the gas-phase dissociative electron attachment e⁻ + CF3 → CF2⁻ + F | r²SCAN-D4//ωB97X-D3(BJ) (remark: not checked against measurements) | thermochemical threshold energy at 0 K: 3.54 eV
cubic GaP (F4̄3m), Sc substituting for Ga at an intrinsic stacking fault (ISF) on (111), in the q = 0 charge state | HSE06 on r²SCAN geometries (VASP) (remark: not checked against measurements) | segregation energy (on the site nearest the fault plane, negative if bound): -0.105 eV
pristine CuO(111) surface, reaction Cu(hfac)2* + 2 H* (on O) → Cu vacancy holding 2 H + Cu(hfac)2(g) at a top Cu atom (originally bonded to 3 O), cell area 1.39 nm² | rev-vdW-DF2//r²SCAN+rVV10 (remark: not checked against measurements; a state may be metastable; another spin state is close in energy; crowded by its periodic images; its electronic state is in doubt; r2SCAN+rVV10 distorts this crystal's cell) | desorption energy of the etch product: 1.72 eV
surface step Ti(C₆H₆)(ads) → Ti(ads) + C₆H₆(ads) on Al₃Ti(110) with Al termination | rev-vdW-DF2 (remark: this method puts whole depositions too far uphill) | reaction energy (each species adsorbed separately): 1.86 eV
amorphous carbon hydrogenated to 36 at.% H (model composition C₉₆H₅₄), one CO2 molecule, energetically preferred site in one glass model, centered 2.05 Å from the nearest atom of the unperturbed network, closest approach O–H at 2.27 Å | r²SCAN+rVV10 (remark: not checked against measurements; the glass is a bond-switching model; for the intact gas, which may also react with the glass) | solution energy (from the free gas, negative if bound): 0.08 eV | zero-point correction to the solution energy: 0.04 eV
the aqueous cleavage of the Si-O bond of Si(CH2NH2)(OH)2-OSiH3 (a cluster model of a low-k film or a silane's monolayer) by acid hydrolysis with H3O⁺, 3 further explicit waters, etchant at 1 mol/L, associative path | r²SCAN-D4/SMD//B3LYP-D4 (remark: this method missed its lab check) | Gibbs energy barrier at 25 °C (largest rise from the reactants or any minimum reached first): 63.9 kJ/mol | log10 of the Eyring rate per bond in s⁻¹ (25 °C, 1 mol/L of etchant): 1.6
HfO2 (Pca21), C on O's site next to interstitial H, charge -3, at a 4-fold site of O, C1 symmetry, local vibrational mode: the 4th highest of 4 | r2SCAN | share of the mode's kinetic energy (on the defect's C): 0.78
the gas-phase dissociative ionization e⁻ + PdH(acac) → PdH⁺ + acac + 2 e⁻, acac: acetylacetonato | PBE0-D3(BJ)//ωB97X-D3(BJ) (remark: not checked against measurements) | thermochemical threshold energy at 0 K: 11.21 eV
AlI2 adsorbed on Al-terminated RuAl(100) precovered with 20.5 O per nm², 1.07 nm² cell | r²SCAN+rVV10//rev-vdW-DF2 (remark: the same calculation in rev-vdW-DF2 missed its lab check on clean surfaces; the surface itself rearranges; the layer rearranges into a lower form than its reference; may include a further rebuilding of the surface) | formation energy (against Al(s), HI(g) and H2(g)): -6.54 eV | change in adsorption energy from the clean surface (positive if weaker): -3.39 eV
amorphous MoO₃ with an OH density of 4.1 nm⁻², as a model of native Mo oxide, bis(tert-butylimido)bis(dimethylamido)molybdenum adsorbed, supercell area of 1.46 nm² | transition-state theory on r²SCAN+rVV10 (remark: not checked against measurements; an electron probably moves on adsorption; one patch of a glass that a learned potential made; the adsorbed molecule is an ion) | Arrhenius activation energy of molecular desorption (250 °C): 1.52 eV | log10 of the prefactor of molecular desorption in s⁻¹ (250 °C): 19.8 | log10 of the rate constant of molecular desorption in s⁻¹ (150 °C): 1.7 | log10 of the rate constant of molecular desorption in s⁻¹ (250 °C): 5.2 | log10 of the rate constant of molecular desorption in s⁻¹ (350 °C): 7.5 | log10 of the rate constant of molecular desorption in s⁻¹ (450 °C): 9.1
the gas-phase reaction CH3C(CH3)NC(CH3)O → CH3C(CH3)NH + CH2CO | r²SCAN+rVV10//PBE0-D3(BJ) (remark: not checked against measurements) | reaction enthalpy at 298 K: 126.3 kJ/mol
the reaction Sc(Me-amd)* → Sc(CH3NC(CH3)NCH2)* + H* on Sc/Si-terminated ScSi(010) (axes c < a < b), Me-amd: N,N'-dimethylacetamidinate | harmonic transition-state theory on RPBE//rev-vdW-DF2 (remark: the program warned about an electronic state; the barrier may be too low, as DFT didn't follow the whole path) | log10 of the forward rate constant in s⁻¹ (200 °C): 2.6 | log10 of the forward rate constant in s⁻¹ (300 °C): 4.4 | log10 of the forward rate constant in s⁻¹ (400 °C): 5.6
initially bare wurtzite ZnO(101̄0) with 4.5 O/nm² each replaced by 2 Cl, cell area 1.34 nm² | r²SCAN+rVV10 (remark: a rebuilt layer, which a real surface needn't reach) | shift of the vacuum level from the unmodified surface (against the potential deep in the slab): 0.69 eV
single hafnium solute atom on a substitutional site 1.2 Å below the (110) surface of rhodium | RPBE on rescaled rev-vdW-DF2 geometries (remark: the same calculation in rev-vdW-DF2 missed its lab check on pure metals) | substitution energy (Hf taken from solid Hf, Rh returned to solid Rh): -2.78 eV | segregation energy (from the like site 5.2 Å deep, negative if this site is favored): -0.33 eV
atomic S adsorbed on Si(111), with one H on each top Si atom, coverage 0.87 per nm², reacted: SH (with H from the surface, on Si) | r²SCAN+rVV10 (remark: not checked against measurements; other products may be lower) | reactive adsorption energy from the gas (negative if exothermic): -3.82 eV
clean Ru(0001) surface, reaction HfCp(NMe2)3 → C11H22HfN3* + H* (by C-H scission; HfCp(NMe2)3 = (cyclopentadienyl)tris(dimethylamido)hafnium) at a full inhibitor layer of pivalic acid (bound by tBuCOOH → C5H9O2* + ½ H2; 3.8 per nm²), less one molecule per cell,, supercell area of 1.57 nm² | optB88-vdW//r²SCAN+rVV10 (remark: not checked against measurements; the inhibitors move aside, over an unknown barrier) | reaction energy (from the separated reactants to the adsorbed products): -0.57 eV
formation of NH₂* and HCl* from NH₃* and Cl* on the silicon-terminated TiSi(210) surface (indexed with b < c < a) | r²SCAN+rVV10//rev-vdW-DF2 (remark: not checked against measurements) | reaction energy (each species adsorbed separately): 1.53 eV
gas-phase DEA reaction WOCl₄ + e⁻ → WOCl₃ + Cl⁻ | r²SCAN-D4//ωB97X-D3(BJ) (remark: not checked against measurements) | thermochemical threshold energy at 0 K: -0.42 eV
gas-phase reaction C6H5NH2 + SiH(NH2)3 → H2 + Si(NH2)3(NHC6H5), second reactant: a molecular model of a hydride on nitride; surface modeled: silicon nitride | ωB97X-D3(BJ) | reaction entropy at 298 K and 1 bar: -59.6 J/(mol K) | zero-point contribution to the reaction enthalpy: -18.5 kJ/mol
amorphous oxide with a metal composition of In:Ga:Zn = 1:1:4, mean spectrum of 8 random O atoms, non-defective cell, melt-quench realization 3, spectrum broadened by 1 eV, photon energies calibrated using the experimental ZnO peak | LAK with a full core hole on r²SCAN geometries (remark: such values missed their lab check; a learned potential made the glass) | onset of the O K-edge absorption (where the cross-section reaches 0.25 Mb): 532.24 eV | centroid of the O K-edge absorption (over 528 to 548 eV): 538.60 eV | peak energy of the O K-edge absorption (the only peak): 536.7 eV
N₂ adsorbed on the clean AlN(101̄0) surface, associative (non-dissociative) adsorption at 1.08 nm⁻² | rev-vdW-DF2//r²SCAN+rVV10 (remark: not checked against measurements) | adsorption energy (negative if bound): -0.41 eV
surface reaction Al(CH₃CH(CH₂)CH₃)2(Me-amd)(ads) → Al(CH₃CH(CH₂)CH₃)2(ads) + Me-amd(ads) on NiAl(110) with Al/Ni termination, Me-amd: N,N'-dimethylacetamidinate | RPBE//rev-vdW-DF2 | energy of the transition state relative to the gas-phase reactant: 0.90 eV
SiI₂N(CH₃)₂* → N(CH₃)₂* + SiI₂* on Si-terminated C54-TiSi₂(111) | RPBE//rev-vdW-DF2 (remark: not checked against measurements) | reaction energy (each species adsorbed separately): 0.17 eV
gaseous Ga(NEt2)3, name: tris(diethylamido)gallium | r²SCAN-D4//ωB97X-D3(BJ) (remark: this method's mean absolute error is over its lab check's limit) | vertical ionization energy: 6.67 eV